Simulation summary

Task: estimate the r2SCAN+rVV10 result for monoclinic C12H16Cs2N12O16Zn in C2/m.
Answer: electron effective mass m* along a direction tilted 3° from the reciprocal axis a* 1.2 m0, electron m* at 3° relative to the c axis 4.8 m0 and b-axis electron effective mass 19 m0

Task: estimate the DFT-r2SCAN result for Ba3Ga10GeO20 in C2/m.
Answer: stiffness coefficient c46 4.5 GPa